Crystal; Functional; Remark; Result
W diffusion along the Σ7 (21-30)[0001] symmetric tilt grain boundary in hcp Ru; r2SCAN; "this method missed its lab check; may depend on the cell's width"; W interstitial/interstitialcy migration energy, [4-510] direction 4.08 eV
W diffusion along the Σ13 (510)[001] symmetric tilt grain boundary in bcc Mo; PBEsol; "the same calculation in r2SCAN missed its lab check; may depend on the cell's width"; W interstitial/interstitialcy migration energy, [1-50] direction 3.92 eV